Computed values

Crystal  Symmetry  System  Method  D(E) averaged from about 0.4 eV below to about 0.4 eV above E_F [states/eV per atom]
Ta2PtAl3  R-3m  neutral antisite Pt on the Al sublattice (Pt_Al), supercell of 24 atoms  GAM  0.560
Ca2RuIr3Si4  P-4m2  Pd replacing Ru (Pd_Ru), 1 out of 4  HISS  0.297
Ti2MoRu  P4/mmm  neutral missing Mo atom (v_Mo), supercell of 32 atoms  r2SCAN  0.897
FeCoNi4S8  I-4m2  -  LDA  0.549
Sn5Ge4Si  Cm  Sb replacing Sn (Sb_Sn) (site 5 of 5), 10% Sb substitution  r2SCAN+D3(BJ)-ATM  0.238
Sr2TiTaO6  Fm-3m  neutral missing Sr atom (v_Sr), supercell of 30 atoms  r2SCAN  0.172
La2Cu2Ga  C2/m  -  HSE06  0.685
Y6ZnTe2  P-62m  -  SCAN+rVV10  1.172